Co4Cu3 (I4/mmm) by PBEsol+DMFT → calculated band-gap energy 0.0 eV
Hg3Zn2STe4 (R3m) by HSE06 hybrid DFT → calculated band-gap energy 0.3 eV
ordered Cs0.75Na0.25Te (Immm), +0.8% uniaxial strain along [001] by HSE06 hybrid DFT → calculated band-gap energy 1.1 eV
Ba2SrO3 (C2/m), C2 order by HSE06 hybrid DFT → calculated band-gap energy 3.7 eV
Hf2ZrSe4Te2 (Cm) by BEEF-vdW → calculated band-gap energy 0.0 eV
In5Al3PSb7 (Pmm2), on the lattice of Ga5Al3PSb7 by HSEsol → calculated band-gap energy 0.9 eV
Rb2WBr6 (Fm-3m), on the lattice of Rb2UBr6 by HSE06+SOC → calculated band-gap energy 0.0 eV
NbRu2Al (P4/mmm), -1% biaxial strain in the (100) plane by r2SCAN meta-GGA → calculated band-gap energy 0.0 eV
Be4CdSnS6 (P2/m) by HSE12s (remark: doubtful: it relaxed to a cell whose proportions differ from the given one's by over 8%) → calculated band-gap energy 1.2 eV
CoRh4 (I4/m) by HSE06 hybrid DFT → calculated band-gap energy 0.0 eV
W2Ru5Cu (Amm2) by HSE06 hybrid DFT → calculated band-gap energy 0.0 eV
Pt5S8Se2 (P-3m1), +3% uniaxial strain along [1-100] by HSE06+D3 → calculated band-gap energy 0.8 eV
SeO2 (Pmc2_1), -2% biaxial strain in the (010) plane by HSE06+D3 → calculated band-gap energy 5.3 eV
CuAgCrO4 (I-4) by DFT (PBEsol) → calculated band-gap energy 0.4 eV
dimorphite (As4S3) (Pnma), -0.5% biaxial strain in the (001) plane by HSE06+D3 → calculated band-gap energy 3.0 eV
GaAl5P5N (P3m1) by HSE06 hybrid DFT → calculated band-gap energy 1.4 eV